DFT results

crystal  case  functional  remark  result
Sb impurity at the Σ5 (310)[001] symmetric tilt grain boundary in face-centered cubic Cu  solute concentration at the boundary of 1 atom/0.81 nm²  PBEsol  the same calculation in r2SCAN missed its lab check  ΔE_seg for the most stable segregation site, bulk Cu substitutional reference (negative = attractive) -1.03 eV
tantalum at the coincidence-lattice interface of copper (111) with the titanium-terminated (111) face of TiN  substitutional at the Cu site under greatest compression, 0.66 nm² per solute, 4:3 supercell matching, rotation 30°, in-plane strain in TiN of -2.4% and -2.4%  r2SCAN  not checked against measurements; an idealized interface, with no sites tried inside the TiN  solute segregation energy, referenced to a substitutional site in bulk Cu (negative values favour segregation) -0.16 eV
Pd segregant at the O-terminated Cu(111)/SiO2(0001) coincidence interface (SiO2 as α-quartz)  substitutional at the Cu site under greatest compression, 0.66 nm² per solute, 4:1 supercell matching, rotation 0°, in-plane strain in SiO2 of 2.8% and 2.8%  r2SCAN  not checked against measurements; an idealized interface, with no sites tried inside the SiO2  solute segregation energy, referenced to a substitutional site in bulk Cu (negative values favour segregation) 0.08 eV
Mg at the coincidence interface of Cu(111) with N-terminated WC-type TaN(0001)  one solute atom per 0.66 nm², matched at 4:3 surface cells, rotated by 30°, TaN strained by -0.6% and -0.6%  RPBE  not checked against measurements; an idealized interface, with no sites tried inside the TaN  ΔE_seg for the most stable segregation site, bulk Cu substitutional reference (negative = attractive) -1.13 eV
Al at the metal/ceramic-type coincidence boundary joining Cu(111) to the Si-terminated (111) face of 3C-SiC  Cu replaced by a solute atom 1.0 Å from the interface, coverage one solute per 0.72 nm², 13 and 9 surface cells matched, relative rotation 13.9°, SiC strained -1.4% and -1.4%  r2SCAN  not checked against measurements; an idealized interface, with no sites tried inside the SiC  solute segregation energy, referenced to a substitutional site in bulk Cu (negative values favour segregation) 0.16 eV
Mn at the Cu(111)/bilayer graphene coincidence interface  0.66 nm² per solute atom, 12:13 coincidence of surface unit cells, 16.1° in-plane rotation, strain in graphene of -1.5% and -1.5%  RPBE+D4  not checked against measurements; an idealized interface, with no sites tried inside the graphene  ΔE_seg for the most stable segregation site, bulk Cu substitutional reference (negative = attractive) -0.13 eV